Calculations on BaCa2Ta2O8 (space group No. 160) with MS-B86bl yield an E_f of -2.81 eV atom⁻¹.